DFT results

the AlN (10-10) surface (13.5 Å film) was studied in TPSS, where its ionization potential equals 5.61 eV. When AlN (P63mc) is measured, the ionisation energy is 9.5 eV (air-exposed epitaxial film, unchanged after sputter and anneal, synchrotron ARUPS).
Neutral F in an interstitial position in diamond cubic Sn (32-atom cell) was studied in GGA-PBE, where its maximum host-atom displacement equals 0.411 Å.